* CoAl (cobalt aluminide) (space group Pm3̄m), substrate-free layer, 1.84 nm thick, parallel to the (100) plane, 13 atomic planes, top and bottom surfaces terminated by aluminum: r2SCAN on rescaled PBEsol geometries (remark: not checked against measurements) excess energy over the bulk crystal (0 K, surplus atoms referred to Al metal) 0.100 eV/atom, excess energy per nominal surface area (0 K, surplus atoms referred to Al metal) 1.30 J/m²
* amorphous multicomponent oxide with In, Ga and Zn cations in a mole ratio of 2:1:1, O atom (bonded to 3 In and 1 Zn at 1.96 to 2.31 Å), defect-free, melt-quenched sample 6: LAK on r2SCAN geometries (remark: such values missed their lab check; a learned potential made the glass) quadrupole coupling C_Q of ¹⁷O 0.82 MHz
* (2×2)-O_hcp/Ru(0001) at θ_O = 0.25, N atom (bonded to 2 C and Al; one of 3 alike) of intact adsorbed Al(NMe2)3, adsorbed at a surface density of 0.99 × 10¹⁴ per cm²: RPBE ΔSCF on r2SCAN+rVV10 geometries (remark: not checked against measurements) core-level N 1s binding-energy shift (relative to N bonded to 2 C and Al in gaseous Al(NMe2)3, after adding the adsorbate-free surface's work function) -0.67 eV
* [MoO₂(C₆H₅O₂)(OH)(H₂O)] dissolved in water, distorted octahedral, singlet, ligand bound by 1 phenolic O and 1 phenolic OH, protonated at coordinated phenolic O; ligand, in any protonation state: catecholate: ωB97M-V/SMD//B3LYP-D4 with no outer waters Wiberg bond order from Mo to the ligand's phenolic O 0.63, Wiberg bond order from Mo to the ligand's phenolic OH 0.16, Wiberg bond order from Mo to oxo 1.73, Wiberg bond order from Mo to hydroxide 0.77, Wiberg bond order from Mo to water 0.17
* 4H-silicon carbide, silicon-site vacancy (VSi), 4H polytype, charge -2, spin 1, on the quasi-cubic site of Si, about Cs symmetry, nucleus: Si with 4 C at 1.83 to 1.90 Å, 1.83 Å from the atom with the most spin: DD-PBE0 on HSE06 geometries (remark: not fully relaxed) net spin on the atom (in its Voronoi cell) 0.010 electrons
* gas-phase reaction SbI3 + HF → SbFI2 + HI: PBE0-D3(BJ) (remark: not checked against measurements; the barrier from the reactants' complex may be much higher) activation enthalpy at 298 K (one step, from separated reactants) 65.7 kJ/mol, activation entropy at 298 K and 1 bar (one step, from separated reactants) -130 J/(mol K)
* gaseous Ir(CO)(PF3), name: carbonyl(trifluorophosphine)iridium: ωB97X-D3(BJ) zero-point energy 0.502 eV, highest harmonic wavenumber 2186 cm-1
* H substituting for N in free-standing single-layer h-BN: dielectric-dependent range-separated hybrid r2SCAN (remark: such values missed their lab check) transition level above valence band (+2/+1) 0.66 eV, transition level relative to the vacuum level (+2/+1) -7.19 eV, transition level above valence band (+1/0) 1.48 eV, transition level relative to the vacuum level (+1/0) -6.36 eV, transition level above valence band (0/-1) 6.75 eV, transition level relative to the vacuum level (0/-1) -1.09 eV
* amorphous multicomponent oxide with In, Ga and Zn cations in a mole ratio of 4:2:3, O atom (neighbours In at 2.01 Å (which has 4 O), In at 2.17 Å (6 O), In at 2.30 Å (6 O), Zn at 2.32 Å (5 O); 2.28 Å from the defect) at an O vacancy (charge +2; the missing O was bonded to 2 In and 1 Zn; nearest metals Zn at 2.0 Å, In at 2.4 Å, In at 2.6 Å, In at 3.1 Å and Zn at 3.1 Å): DFT-r2SCAN (remark: such values missed their lab check; a learned potential made the glass) quadrupole coupling C_Q of ¹⁷O -3.20 MHz, field-gradient asymmetry η 0.68
* Cu(100), with half a layer of Cl in fourfold hollows (c(2×2)), reaction BuSH → SBu* + H* (by S-H scission, on the surface's metal atoms; BuSH = butanethiol), 1.01 nm² cell, gas at 10 Pa: transition-state theory on rev-vdW-DF2//r2SCAN+rVV10 (remark: this method missed its lab check on sticking probabilities; assumes that the H is carried off; other bonds change too; with estimated vibrations) log10 of the net rate per site in s⁻¹, ignoring competing reactions (150 °C) -15.3, log10 of the net rate per site in s⁻¹, ignoring competing reactions (250 °C) -12.6, log10 of the net rate per site in s⁻¹, ignoring competing reactions (350 °C) -10.8, log10 of the net rate per site in s⁻¹, ignoring competing reactions (450 °C) -9.5
* metathesis reaction MoF₆ + SiCl₄ → MoClF₅ + SiCl₃F in the gas phase: ωB97M-V//ωB97X-D3(BJ) (remark: not checked against measurements) activation enthalpy at 298 K (from separated reactants, singlet path) 116.6 kJ/mol
* HfI₄/hydroxylated m-ZrO₂(1̄11), bridging OH density 4.5 nm⁻², adsorbed without dissociation, 0.75/nm²: ωB97M-V//r2SCAN+rVV10 (remark: not checked against measurements; a bond of the surface opens) adsorption energy (negative if bound) -3.66 eV
* Ni₃Sn (space group Pmmn), a < b setting: RPBE + Boltzmann transport (remark: the same calculation in r2SCAN missed its lab check) phonon-limited resistivity at 295 K (along a) 7.84 μΩ cm, phonon-limited resistivity at 295 K (along b) 10.8 μΩ cm, phonon-limited resistivity at 295 K (along c) 8.64 μΩ cm, phonon-limited resistivity at 295 K (averaged over directions) 8.94 μΩ cm
* amorphous Al₂O₃ with 7.2 OH/nm², MoF6 adsorbed on a full inhibitor layer of bis(dimethylamino)dimethylsilane (bound by SiMe2(NMe2)2 + H* → SiC4H12N* + C2H7N; 1.8 per nm²), less one molecule per cell,, at a gas pressure of 10 Pa, in a 1.11 nm² simulation cell: transition-state theory on HSE06-D3(BJ)//r2SCAN+rVV10 (remark: not checked against measurements; one patch of a glass that a learned potential made; the slab has a lower form; with estimated vibrations) log10 of the equilibrium fractional coverage by the intact molecule, ignoring reactions (400 °C) -6.2
* m-phase ZrO₂ (P21/c) containing yttrium at 6.25% and tantalum at 6.25% of all cations, epitaxial constraint: polar phase (001), biaxial strain -2%, orientation of lowest energy for this phase, 1 SQS, Zr₂₈Y₂Ta₂O₆₄: r2SCAN+rVV10 (remark: not checked against measurements) calculated band gap (counting any defect levels) 4.12 eV
* the asymmetric 70° grain boundary (1 0 1)/(-5 -1 -2) in Os2Al3-type Ru2Al3: PBEsol + Landauer transport (remark: the same calculation in r2SCAN missed its lab check on pure metals' clean boundaries; a form of nearly equal energy has another resistance) specific resistance 2.81 fΩ m², mean electron reflection probability (incident from the (1 0 1) grain) 57.5 %, mean electron reflection probability (incident from the (-5 -1 -2) grain) 58.5 %, Landauer conductance per area 0.2060 ×10¹⁵ S/m²
* an adlayer of NH on Al-terminated Al3Ta(110), 1.4 nm² cell: r2SCAN+rVV10//rev-vdW-DF2 (remark: not checked against measurements; lies above a mixture of thinner and denser layers in rev-vdW-DF2) mean formation energy per adsorbate (6.5 per nm², against NH3(g) and H2(g)) -0.70 eV
* amorphous In-Ga-Zn oxide (In:Ga:Zn = 1:3:2), O atom (neighbours Ga at 1.85 Å (which has 4 O), Ga at 1.85 Å (4 O), Zn at 2.06 Å (4 O)), defect-free, quenched sample 4, 1 eV broadening, energy scale calibrated to ZnO's measured peak: LAK with a full core hole on r2SCAN geometries (remark: not checked against measurements; a learned potential made the glass) peak cross-section of the O K-edge absorption (1st of 3 peaks) 1.02 Mb, peak cross-section of the O K-edge absorption (2nd of 3 peaks) 1.02 Mb, peak cross-section of the O K-edge absorption (3rd of 3 peaks) 0.37 Mb
* initially clean Al(111) after adsorption of 10.9 F atoms per nm², removal of one surface atom as AlF3(g), A = 0.83 nm² per surface cell: r2SCAN+rVV10 (remark: not checked against measurements; a rebuilt layer, which a real surface needn't reach; an upper bound) removal energy (at the easiest site found, with any ligands taken from the surface) 2.08 eV
* HfZrO₄ (HZO) (space group Pc), substitutional copper on the hafnium site (CuHf), polar orthorhombic phase, Hf and Zr in alternate (001) planes, charge -2, spin 1/2, about C1 symmetry, nucleus: O with 1 Cu at 1.99 Å, 1 Hf at 2.08 Å and 1 Zr at 2.09 Å, 1.99 Å from the atom with the most spin, mean of 2 alike: PBEsol on HSE06 geometries (remark: the sign means little, as η is near 1) quadrupole coupling eQVzz/h of ¹⁷O -3.06 MHz
* oxygen vacancy (V_O) close to the interface between amorphous SiO₂ and amorphous InGaZnO₄, 6.4 Å into the amorphous InGaZnO4 from interface 1, total charge +2, reaction: H in the O vacancy + H on a nearby anion → the vacancy + H2: r2SCAN + transition-state theory with a kT/h prefactor (remark: one path at one site in one model; the reactants have a lower arrangement; not checked against measurements) log10 of the zero-point-corrected forward rate per second (at 125 °C) 2.8, log10 of the zero-point-corrected forward rate per second (at 400 °C) 7.2
* beta-Si3N4 (space group P63/m), vacancy of N next to interstitial H, charge +1, spin 1/2, on the N site with 3 Si at a mean 1.73 Å, about Cs symmetry, nucleus: Si with 3 N at 1.71 to 1.73 Å, with the most spin: PBEsol on HSE06 geometries (remark: this charge is never the stable one) net spin on the atom (in its Voronoi cell) 0.196 electrons
* Ti(OiPr)4 adsorbed on TiN(111), with a full layer of NH in the places of the next N, adsorbed without dissociation, 0.68/nm²: vdW-DF2 (remark: not checked against measurements; an idealized termination) adsorption energy (negative if bound) -0.98 eV
* amorphous multicomponent oxide with In, Ga and Zn cations in a mole ratio of 2:1:2, O atom (of a hydroxyl; neighbours Zn at 1.94 Å (which has 4 O), In at 2.06 Å (5 O); H at 0.979 Å; 0.98 Å from the defect) at interstitial H (charge +1; as a hydroxyl; nearest metals Zn at 2.5 Å, Zn at 2.5 Å, Zn at 2.5 Å, In at 2.6 Å and In at 2.7 Å), spectrum broadened by 1 eV, photon energies calibrated using the experimental ZnO peak: r2SCAN with half a core hole (remark: not checked against measurements; a learned potential made the glass; the structure isn't a minimum in HSE06) peak cross-section of the O K-edge absorption (1st of 3 peaks) 0.82 Mb, peak cross-section of the O K-edge absorption (2nd of 3 peaks) 1.10 Mb, peak cross-section of the O K-edge absorption (3rd of 3 peaks) 0.97 Mb